When a (11-20) slab of rhombohedral FrCrSe2 [R-3m] (slab thickness = 7.7 Å) is calculated with LAK (remark: doubtful: it includes the strain energy of another functional's geometry), the surface energy is 0.30 J m-2.
When a (110) slab of full-Heusler ScPd2Pb (slab thickness = 7.0 Å) is calculated with PBEsol, the surface energy is 1.11 J m-2.
We ran HISS on a (10-11) slab of beta-thorium disilicide (slab thickness = 10.7 Å) (remark: doubtful: it includes the strain energy of another functional's geometry) and found that its surface energy is 0.95 J m-2.
When a (001) slab of monoclinic Pt2Ni5Ga2 [C2/m] (slab thickness = 11.0 Å) is calculated with PET-OMat-S (machine-learned potential), the surface energy is 1.53 J m-2.
When a (10-10) slab of rhombohedral Bi2AsTe [R-3m] (slab thickness = 7.8 Å) is calculated with LDA (remark: doubtful: it includes the strain energy of another functional's geometry), the surface energy is 0.50 J m-2.
We ran PBEsol on the (110) surface of KTlCl2 [Fm-3m] (5.3 Å film) and found that its surface energy is 0.16 J m-2.
When a (010) slab of orthorhombic Zr3S [Cmcm] (slab thickness = 10.0 Å) is calculated with PBEsol, the surface energy is 1.88 J m-2.
We ran vdW-DF-cx on a (110) slab of tetragonal MnFePtNi3 [P4mm] (slab thickness = 7.4 Å) (remark: doubtful: it includes the strain energy of another functional's geometry) and found that its surface energy is 2.56 J m-2.
We ran LDA on a (11-20) slab of yttrium hypocarbide electride [R-3m] (slab thickness = 5.3 Å) and found that its surface energy is 1.58 J m-2.
When a (100) slab of orthorhombic W3MoC4 [Imm2] (slab thickness = 5.8 Å) is calculated with PET-OMat-S (machine-learned potential), the surface energy is 3.55 J m-2.
We ran SCAN on a (110) slab of tetragonal In2SbBi [I-42d] (slab thickness = 7.0 Å) (remark: doubtful: it includes the strain energy of another functional's geometry) and found that its surface energy is 0.43 J m-2.
We ran HSE06 on the (111) surface of Ni6Zn2N [Fm-3m] (4.2 Å film) (remark: doubtful: it includes the strain energy of another functional's geometry) and found that its surface energy is 1.95 J m-2.
When a (11-20) slab of trigonal RuNi [P3m1] (slab thickness = 7.9 Å) is calculated with PET-OMat-S (machine-learned potential), the surface energy is 2.55 J m-2.
When a (010) slab of orthorhombic MgNiIn [Pnma] (slab thickness = 8.6 Å) is calculated with PBEsol, the surface energy is 1.10 J m-2.
We ran r2SCAN on a (010) slab of monoclinic Ga4AlAs5 [Cm] (slab thickness = 8.1 Å) and found that its surface energy is 0.74 J m-2.
We ran PET-OMat-S (machine-learned potential) on a (11-20) slab of hexagonal Ti4AlSnC2 [P-6m2] (slab thickness = 7.7 Å) and found that its surface energy is 2.07 J m-2.
When the (100) surface of Ti2Al3 [I4/mmm] (8.3 Å film) is calculated with HSE06 (remark: doubtful: it includes the strain energy of another functional's geometry), the surface energy is 1.61 J m-2.
When the (100) surface of V5Ru2 [C2/m] (4.6 Å film) is calculated with HSE06 (remark: doubtful: it includes the strain energy of another functional's geometry), the surface energy is 3.54 J m-2.
We ran HSE06 on a (110) slab of tetragonal Y3ScIn4 [P4/mmm] (slab thickness = 12.9 Å) (remark: doubtful: it includes the strain energy of another functional's geometry) and found that its surface energy is 0.94 J m-2.
We ran r2SCAN on a (11-20) slab of rhombohedral Ti2VMoC4 [R3m] (slab thickness = 4.5 Å) and found that its surface energy is 3.39 J m-2.
When the (10-10) surface of Hf2NiAsP [P63/mmc] (6.5 Å film) is calculated with HSE06 (remark: doubtful: it includes the strain energy of another functional's geometry), the surface energy is 1.99 J m-2.
When a (101) slab of tetragonal Pt2Pd3Cu [P4/mmm] (slab thickness = 10.7 Å) is calculated with EAM (force field), the surface energy is 2.08 J m-2.
When a (100) slab of orthorhombic cesium aluminum chloride [Pnma] (slab thickness = 17.5 Å) is calculated with LDA (remark: doubtful: it includes the strain energy of another functional's geometry), the surface energy is 0.16 J m-2.
We ran HSE06 on a (001) slab of triclinic Sc2GeTe4 [P-1] (slab thickness = 19.2 Å) (remark: doubtful: it includes the strain energy of another functional's geometry) and found that its surface energy is 0.87 J m-2.